{"compound": "gas-phase dissociative ionization e⁻ + TiCl3(NHtBu) → TiCl3⁺ + NHtBu + 2 e⁻", "method": "PBE0-D3(BJ)//ωB97X-D3(BJ)", "remark": "not checked against measurements", "thermodynamic energy threshold E_thr at 0 K [eV]": 12.23}
{"compound": "gas-phase dissociative electron attachment e⁻ + TeH(NMe2) → TeH⁻ + NMe2", "method": "r2SCAN-D4//ωB97X-D3(BJ)", "remark": "not checked against measurements", "thermodynamic energy threshold E_thr at 0 K [eV]": -0.55}